Calculated properties

formula  space group  theory  result
Na2PdSe2  Cmc21  r²SCAN  maximum polar-mode LO frequency ω_LO 249 1/cm
rhombohedral Zn4Se3S  No. 160  r2SCAN with spin–orbit coupling  undoped electrical conductivity over relaxation time at 900 K 5.5e-05 ×10¹⁸ per Ω m s